| compound | symmetry | theory | V/N [Å^3/atom] |
|---|---|---|---|
| CsMg2Cd2As3 | Pmmm | GGA-PBEsol | 27 |